Computed values

| crystal | symmetry | case | theory | remark | result | experiment |
|---|---|---|---|---|---|---|
| Fe13Pt3 | Amm2 | (111) surface | r2SCAN meta-GGA | - | surface energy per unit area 2.3 J m⁻² | - |
| KTa2S4 | Pmmn, no. 59 | - | r2SCAN meta-GGA | - | bulk modulus B 55 GPa | - |
| chalcopyrite BeSnAs2 | - | - | r2SCAN meta-GGA | - | mean atomic volume 22 Å³/atom | - |
| Ti2TaB4 | Imm2, no. 44 | - | r2SCAN meta-GGA | - | shear modulus 234 GPa; Young modulus 539 GPa | - |
| anhydrite (CaSO4) | Cmcm | - | r2SCAN+rVV10 | - | bulk modulus B 73 GPa | bulk modulus 52.2 GPa (orthorhombic, single crystal, 298 K, Reuss value from single-crystal elastic constants) |
| Zr5In2C3H2 | P3m1, no. 156 | - | DFT (PBEsol) | - | mean atomic volume 15 Å³/atom | - |
| Be3VN3 | P-6m2, no. 187 | neutral N vacancy | r2SCAN meta-GGA | - | M_tot(with vacancy) − M_tot(pristine) 1 μB | - |
| OsGaAl(110) surface | Fdd2, no. 43 | - | r2SCAN meta-GGA | - | surface energy per unit area 2.1 J m⁻² | - |
| KAlSb4(102) surface | Pnma, no. 62 | - | r2SCAN meta-GGA | perhaps lowered by a distortion | surface energy per unit area 0.5 J m⁻² | - |
| Ti4As3 | I-43d, no. 220 | - | r2SCAN meta-GGA | - | calculated density 6.15 g/cm3; energy above the lowest-energy combination of other phases 39 meV per atom; E_coh per atom 4.90 eV/atom; Fermi-level density of states 0.84 per eV per atom | - |
| Ag2MnSiSe4 | Pmn2_1, no. 31 | - | HSE06 hybrid DFT | - | calculated band gap 2.0 eV | - |
| Y20Zr9N32 | R32, no. 155 | ion: Cu, by: interstitial, directions: 1 | HSE06 (on a learned potential's structures, which DFT didn't relax again where its forces were small, with any size correction from that potential's own relaxations, and in HSE06's lattice) | - | HSE06-calculated migration energy Em of Cu_i along the easiest route 5.84 eV | - |
| YTaN2 | P6_3/mmc, no. 194 | - | r2SCAN meta-GGA | - | formation enthalpy -1.6 eV/atom | - |
| TiAs2O5 | P-421m | neutral O vacancy | HSE06 hybrid DFT | - | M_tot(with vacancy) − M_tot(pristine) 0.00 μB | - |
| SrCu2Ge2 | I4/mmm | - | r2SCAN meta-GGA | - | calculated density 6.49 g/cm3; energy above the lowest-energy combination of other phases -15 meV per atom; E_coh per atom 3.87 eV/atom; Fermi-level density of states 0.31 per eV per atom | - |
| MnFe5Al2 | P-4m2, no. 115 | - | r2SCAN meta-GGA | - | bulk modulus B 124 GPa | - |
| GdSb12As11Te36 | Cm | - | r2SCAN+rVV10 | - | bulk modulus B 25 GPa | - |
| LaLuO3 | R3c, no. 161 | - | r2SCAN meta-GGA | - | calculated density 8.01 g/cm3; energy above the lowest-energy combination of other phases 22 meV per atom; E_coh per atom 7.12 eV/atom | - |
| Mg4W3TeO16 | P2, no. 3 | - | r2SCAN meta-GGA | - | bulk modulus B 147 GPa | - |
| Mg4Sb2O9 | P-3c1, no. 165 | carriers: electrons | HSE06 hybrid DFT | - | minimum direct CB1–CB2 splitting near the CBM (HSE06, up to 5 eV) 0.82 eV | - |
| Hf2OsSi2 | P4/mbm, no. 127 | - | r2SCAN meta-GGA | - | formation enthalpy -0.9 eV/atom | - |
| Cs12HfSiTe2F16(01-12) surface | P-3m1, no. 164 | - | band alignment in G0W0 (on r2SCAN's bands) | the crystal distorts in a learned potential | IP (G0W0, most stable surface) 3.68 eV; electron affinity χ at the G_0W_0 level -1.19 eV | - |
| CsAgHfSe2S | P2_1/m, no. 11 | - | r2SCAN+rVV10 | - | bulk modulus B 37 GPa | - |
| Lu5CdSc5SiO18(1-20) surface | P1, no. 1 | - | r2SCAN meta-GGA | - | surface energy per unit area 1.2 J m⁻² | - |
| inverse spinel CuGa2O4 | Imma | - | HSE06 hybrid DFT | - | mean atomic volume 10 Å³/atom | - |
| LaNiSn2(110) surface | Cmcm, no. 63 | spin-unpolarized | r2SCAN meta-GGA | - | surface energy per unit area 0.9 J m⁻² | - |
| Lu2Te3 | C2/m, no. 12 | - | r2SCAN+rVV10 | - | net spin moment 0.0 μB per atom | - |
| BeBCN3 | P6_3/m, no. 176 | - | a calculation of effective masses (r2SCAN on HSE06's structure, without spin-orbit coupling) | - | electron DOS mass 0.53 m0; density of states effective mass of holes mdh 4.62 m0; average effective mass of holes 1.44 m0; smallest splitting between the lowest and next conduction bands near the conduction band minimum 0.30 eV; smallest principal value of the conduction-band effective mass tensor 0.27 m0; heaviest principal electron mass 2.15 m0 | - |
| TlTaO3 | Pm-3m | - | DFT (PBEsol) | - | mean atomic volume 13 Å³/atom | - |
| CdSb2O6 | P312, no. 149 | - | r2SCAN meta-GGA | - | bulk modulus B 150 GPa | - |
| Sr2In2S3 | I213 | neutral S vacancy | r2SCAN+rVV10 | - | M_tot(with vacancy) − M_tot(pristine) 0.00 μB | - |
| FeGaB | Cmcm, no. 63 | - | r2SCAN meta-GGA | - | formation enthalpy 0.0 eV/atom | - |